According to DFT (PBEsol), a (110)-oriented surface of Al2Co5Ti3 (space group P4/mmm, No. 123) (8.2 Å slab) has a surface energy of 2.01 J/m². At the hybrid DFT (HSE06) level, the (001) surface of BaAs3 (space group P21/c) (8.5 Å film) (remark: doubtful: it includes the strain energy of another functional's geometry) shows a surface energy of 0.51 J/m². At the DFT (r2SCAN) level, a (010)-oriented surface of Sn3Pd2RhYLa2 (space group Amm2, No. 38) (19.6 Å slab) shows a surface energy of 1.13 J/m². According to DFT (PBEsol), the (11-20) surface of ScAgSn (space group P-6m2) (11.7 Å film) has a surface energy of 1.21 J/m². At the hybrid DFT (HSE06) level, a (110)-oriented surface of Al2CuPd2Y3Mg (space group Amm2, No. 38) (5.7 Å slab) (remark: doubtful: it includes the strain energy of another functional's geometry) shows a surface energy of 1.38 J/m². According to PET-OMAD-S (machine-learned potential), a (010)-oriented surface of Al3PtTaTi (space group Amm2, No. 38) (11.6 Å slab) has a surface energy of 1.93 J/m². According to DFT (PBEsol), a (101)-oriented surface of tetragonal WSrO4 (9.8 Å slab) has a surface energy of 0.59 J/m². At the DFT (r2SCAN) level, the (110) surface of WCo3Al2 (space group P4/mmm) (7.7 Å film) shows a surface energy of 2.81 J/m².